Computed values

compound  space group  system  functional  result
DyOCl  R-3m  -  r²SCAN  elongation of the equilibrium crystal shape 1; Wulff area fraction of the main facet family 92 %; A({001})/A$_{total}$ from the Wulff construction 92 %
Ta$_3$C$_2$  P6$_3$mc  -  r²SCAN  net magnetization 0.0 μB per atom
FrMgSb  P6$_3$/mmc  -  HSE06  computed bandgap energy 1.1 eV
BeGaAl$_2$GeN$_5$  Cmc2$_1$  -  r²SCAN  shear modulus 130 GPa; elastic modulus (E) 322 GPa
Tl$_2$CaSe$_2$  R$\bar{3}$m  -  rev-vdW-DF2  computed bandgap energy 0.9 eV
Ca$_6$Ag$_2$SnTe$_3$  C2/m  (131)-oriented surface  r²SCAN+rVV10  VBM depth below vacuum 3.7 eV
Cs$_2$MgTiO$_4$  Pca2$_1$  -  HSE06  computed direct gap E$_g$^dir 5.99 eV
Sm$_2$Mg$_2$NiCuBi$_4$  R3m  (01$\bar{1}$8)-oriented surface  r²SCAN  adsorption energy of intact H$_2$ (r²SCAN) -0.60 eV
LaMg$_3$Sb$_3$  R$\bar{3}$  -  r²SCAN+rVV10  bulk modulus K 43 GPa
MnZn$_{15}$Ge$_{16}$As$_{24}$P$_8$  P1  -  r²SCAN  ΔH$_f$ -0.2 eV/atom
Rb$_4$Zr$_5$O$_{12}$  R$\bar{3}$  (0001)-oriented surface  r²SCAN+rVV10  surface energy per unit area 0.2 J m⁻²
MnBe$_2$P$_2$  P$\bar{4}$m2  -  r²SCAN  D$_{calc}$ 2.95 g/cm^3; ΔE vs. competing phases 16 meV/atom; cohesive energy 3.91 eV/atom
RhPt$_3$Sb$_4$  P$\bar{3}$m1  -  r²SCAN  D$_{calc}$ 11.96 g/cm^3; ΔE vs. competing phases 9 meV/atom; cohesive energy 4.54 eV/atom; D(E$_F$) 0.43 per eV per atom
La$_3$GaN  Imma  -  r²SCAN  net magnetization 0.0 μB per atom
ordered Cd$_{0.5}$Zn$_{0.5}$Te  P$\bar{4}$m2  (112)-oriented surface  r²SCAN  VBM depth below vacuum 5.5 eV
Be$_2$InPN$_4$  I$\bar{4}$2m  (001)-oriented surface  r²SCAN+rVV10  surface energy per unit area 2.4 J m⁻²
Lu$_2$Cr$_2$WO$_{12}$  Fddd  -  r²SCAN  net magnetization 0.0 μB per atom
Co2Ni2N  Pmma  -  r²SCAN  ΔH$_f$ 0.1 eV/atom
ordered Sn$_{0.5}$Ge$_{0.5}$O$_2$  I4$_1$md  -  r²SCAN  ΔH$_f$ -1.8 eV/atom
HfSe2S  P21/m  -  r²SCAN  D$_{calc}$ 6.60 g/cm^3; ΔE vs. competing phases 6 meV/atom; cohesive energy 4.85 eV/atom
NaPtRhO4  Pnma  -  r²SCAN  ΔH$_f$ -1.1 eV/atom
LiMgAlP2  Pna21  -  r²SCAN  D$_{calc}$ 2.12 g/cm^3; ΔE vs. competing phases 100 meV/atom; cohesive energy 3.47 eV/atom
LiBeVO$_4$  I$\bar{4}$  -  r²SCAN  computed direct gap E$_g$^dir 4.09 eV
K4CdAs2  R-3m  -  r²SCAN+rVV10  ΔH$_f$ -0.5 eV/atom